First-principles data

[r²SCAN+rVV10] amorphous LaAlO3, reaction Al-O + H2S → Al-SH + H-O of one molecule with one Al-O bond, at one 1.73 Å bond picked for a low transition state, with the attacked Al bonded to 4 O, and the leaving O to 2 Al and 1 La at angles of 114° and 138° to the bond, before the molecule comes (remark: a learned potential made the glass): attacked-Al Bader charge = 2.48 e, partial charge (Bader) on the leaving O = -1.62 e
[r²SCAN+rVV10] Al3O3N glass, reaction Al-N + H2 → Al-H + H-N of one molecule with one Al-N bond, at one 1.92 Å bond picked for a low transition state, with the attacked Al bonded to 1 O and 3 N, and the leaving N to 4 Al at angles of 101°, 106° and 133° to the bond, with the molecule beside it, before it reacts (remark: a learned potential made the glass): attacked-Al Bader charge = 2.42 e, partial charge (Bader) on the leaving N = -2.39 e, AIM charge on the attacking hydrogen atom from the reactant molecule = -0.03 e, atoms-in-molecules (AIM) net charge of the transferred hydrogen = -0.02 e